Crystal; Symmetry; Theory; Result
Ca5Bi6O8Br12; Immm, orthorhombic; DFT (r2SCAN); "number of 6s electrons per bismuth atom in filled states 1.8; occupied Bi 6s band centre relative to the VBM -8.31 eV; number of 6p electrons per bismuth atom in filled states 1.4; occupied Bi 6p band centre relative to the VBM -3.20 eV; number of 2p electrons per oxygen atom in filled states 5.0; occupied O 2p band centre relative to the VBM -2.37 eV"
Hf3NiPd2Ga3; P-6, hexagonal; DFT (r2SCAN); "number of 5d electrons per hafnium atom in filled states 3.0; band center ε_5d − E_F of occupied Hf states -2.64 eV; number of 3d electrons per nickel atom in filled states 8.7; band center ε_3d − E_F of occupied Ni states -2.55 eV; number of 4d electrons per palladium atom in filled states 9.1; band center ε_4d − E_F of occupied Pd states -4.14 eV"
potassium hexachlorohafnate; P2_1/c, monoclinic; r2SCAN+rVV10; "number of 3p electrons per potassium atom in filled states 6.0; occupied K 3p band centre relative to the VBM -11.10 eV; number of 5d electrons per hafnium atom in filled states 2.4; number of 3p electrons per chlorine atom in filled states 5.5; occupied Cl 3p band centre relative to the VBM -1.19 eV"
NbRuIrPt; Pmmm, orthorhombic; DFT (r2SCAN); "number of 5d electrons per platinum atom in filled states 8.7; band center ε_5d − E_F of occupied Pt states -4.46 eV"
WNiP2; P6_3/mmc, hexagonal; DFT (r2SCAN); "number of 5d electrons per tungsten atom in filled states 5.2; band center ε_5d − E_F of occupied W states -3.88 eV; number of 3d electrons per nickel atom in filled states 8.8; band center ε_3d − E_F of occupied Ni states -3.12 eV; number of 3p electrons per phosphorus atom in filled states 3.6; band center ε_3p − E_F of occupied P states -5.20 eV"
KBa4Np3O12; R-3, rhombohedral; r2SCAN+U; "number of 3p electrons per potassium atom in filled states 5.9; occupied K 3p band centre relative to the VBM -12.57 eV; number of 5p electrons per barium atom in filled states 5.9; occupied Ba 5p band centre relative to the VBM -12.56 eV; number of 6d electrons per neptunium atom in filled states 1.6; occupied Np 6d band centre relative to the VBM -4.11 eV"
B2 SmCd; -; DFT (r2SCAN); "number of 5d electrons per samarium atom in filled states 2.6; band center ε_5d − E_F of occupied Sm states -1.44 eV; number of 4d electrons per cadmium atom in filled states 9.9; band center ε_4d − E_F of occupied Cd states -8.91 eV"
GeAs4Se8; F-43m, cubic; r2SCAN+rVV10; "number of 4p electrons per selenium atom in filled states 4.3; occupied Se 4p band centre relative to the VBM -2.73 eV"
YAg2Sb2; Cmcm, orthorhombic; DFT (r2SCAN); "number of 4d electrons per yttrium atom in filled states 2.2; band center ε_4d − E_F of occupied Y states -2.66 eV; number of 4d electrons per silver atom in filled states 9.9; band center ε_4d − E_F of occupied Ag states -4.82 eV; number of 5s electrons per antimony atom in filled states 1.6; band center ε_5s − E_F of occupied Sb states -9.49 eV"
Zn2Te3O8; C2/c; DFT (r2SCAN); "number of 2p electrons per oxygen atom in filled states 5.1; occupied O 2p band centre relative to the VBM -2.75 eV"
omega-iron; -; DFT (r2SCAN); "number of 3d electrons per iron atom in filled states 6.7; band center ε_3d − E_F of occupied Fe states -2.80 eV"
SrGa2Ge2; P-3m1, trigonal; DFT (r2SCAN); "number of 4s electrons per gallium atom in filled states 1.1; band center ε_4s − E_F of occupied Ga states -6.96 eV; number of 4p electrons per gallium atom in filled states 1.9; band center ε_4p − E_F of occupied Ga states -4.35 eV; number of 4s electrons per germanium atom in filled states 1.4; band center ε_4s − E_F of occupied Ge states -8.58 eV"